## SiOCN glass (H atomic fraction 11%, model stoichiometry Si₄₀O₄₀N₁₈C₁₀H₁₄), one H2O molecule, at the minimum-energy site of one simulation cell, centre 1.89 Å from the closest atom of the guest-free glass, closest contact O···H = 1.82 Å
r2SCAN on r2SCAN+rVV10 geometries results
remark: not checked against measurements; the glass is a bond-switching model; for the intact gas, which may also react with the glass
solution energy (from the free gas, negative if bound): -0.47 eV

## interstitial H near the interface of Si3N4 on Si(001), 0.2 Å into the Si from interface 2, bonded to 1 N at charge +1, bonded to 1 Si at charge -1
HISS results
remark: one site in one model; shallow levels aren't counted; its depth differs with its charge
stable charge across the gap of Si: 1 e